[hybrid DFT (HSE06)] substitutional N on the O site in amorphous In-Ga-O (In:Ga = 1:5), 6-site mean, nearest neighbours of the replaced O: 1 In, 2 Ga (remark: a learned potential made the glass; not checked against measurements, and a related check on crystals missed): (+/−) defect level above the top of the valence band = 1.84 eV
[DD-r2SCAN] ZnO (zinc oxide), sodium-on-zinc substitution paired with a sulfur-on-oxygen substitution, lowest-energy configuration for each charge state (remark: the pair may not be bound; its two charges lie on unlike sites or axes; not checked against measurements): (+/−) defect level above the top of the valence band = 1.25 eV, pressure coefficient of the (+1/-1) transition level relative to the valence band maximum = -8 meV/GPa, pressure coefficient of the energy separation from the (+1/-1) level up to the CBM = 24 meV/GPa
[DFT (r2SCAN)] ordered Hf0.5Zr0.5O2 (Pc), carbon-on-oxygen substitution paired with a hydrogen interstitial, on the O sublattice with 1 Hf and 2 Zr neighbours, average bond length 2.11 Å, total magnetization 0 μB for q = +3 and 1 μB for q = +2, in a metastable structure at q = +2 (remark: it has rearranged away from the named sites; one charge is never the lowest (negative U); this method missed its lab check): (3+/2+) defect level above the top of the valence band = 2.15 eV, (3+/2+) defect level below the bottom of the conduction band = 2.32 eV
[r2SCAN+rVV10 on r2SCAN geometries] extra cobalt atom in sp² amorphous BN, mean of per-cell minimum-energy sites (remark: not checked against measurements; the glass is a bond-switching model; the guest binds to a flaw of the glass in some cells): (+/−) defect level above the top of the valence band = 0.88 eV
[DD-r2SCAN] InGaZnO4 (IGZO) (P2/m), tungsten-on-indium substitution paired with a fluorine interstitial, ordered-cation cell, In site, coordination number 6 (O), d_avg = 2.19 Å, M = 0 μB (q = +2), M = 1 μB (q = +1), metastable at q = +1: (2+/+) defect level above the top of the valence band = 2.79 eV, (2+/+) defect level below the bottom of the conduction band = 1.29 eV
[hybrid DFT (HSE06)] 3R-molybdenum disulphide, manganese interstitial (remark: a lower state may be missing; a less sure level; may be too deep; less sure for a partly filled d or f shell; this method missed its lab check): (2+/+) defect level above the top of the valence band = 0.95 eV, (2+/+) defect level below the bottom of the conduction band = 0.35 eV, (+/0) defect level above the top of the valence band = 1.22 eV, (+/0) defect level below the bottom of the conduction band = 0.08 eV
[hybrid DFT (HSE06)] ordered GeSe0.25S0.75 (P-1), fluorine interstitial, ordered alloy (remark: a lower state may be missing; this method missed its lab check): (+/−) defect level above the top of the valence band = 1.01 eV, (+/−) defect level below the bottom of the conduction band = 0.62 eV
[DD-r2SCAN] monoclinic HfO2 (P21/c), Sc on Hf's site next to Sc on Hf's site, in its lowest form at each charge (remark: the pair may not be bound; its two charges lie on unlike sites or axes; not checked against measurements): (0/2−) defect level above the top of the valence band = 1.61 eV, pressure coefficient of the (0/-2) transition level relative to the valence band maximum = 9 meV/GPa, pressure coefficient of the energy separation from the (0/-2) level up to the CBM = -1 meV/GPa